Computed values

We ran r2SCAN+D4 on the (11-20) surface of SrHOCl (space group P63mc) (8.2 Å film) and found that its EA is 1.26 eV.